* SnWO5 (space group Pm): DFT (PBE) (remark: doubtful) average high-frequency dielectric constant 5.804
* rutile TiO$_2$ (space group #136), +1% biaxial strain in the (001) plane, other dimensions held: DFT (PBEsol) average high-frequency dielectric constant 7.939, directionally averaged long-wavelength refractive index 2.818; vs measured: unstrained TiO2 (rutile, P42/mnm): electronic permittivity 7.37 (weighted mean over directions), refractive index 2.72 (average)
* LiGaAsCl (space group #24): DFT (PBEsol) (remark: doubtful) average high-frequency dielectric constant 6.408
* Cd$_3$S$_2$Se (space group #156): DFT (PBEsol) (remark: doubtful) average high-frequency dielectric constant 7.311, directionally averaged long-wavelength refractive index 2.704